DFT results

compound, symmetry, method, remark, result
Sc2Mg3Co3, "R-3m, #166", r²SCAN, the magnetic order is undecided, site magnetic moment (max.) 1.68 μ_B; net magnetization 0.31 T; magnitude of the spin polarization at the Fermi level 25 %; ferromagnetic stabilization energy relative to the lowest competing magnetic order 2 meV per magnetic atom
CoSnO4, "P2/m, #10", r2SCAN+U+rVV10, -, site magnetic moment (max.) 1.03 μ_B; net magnetization 0.04 T; ferromagnetic stabilization energy relative to the lowest competing magnetic order -16 meV per magnetic atom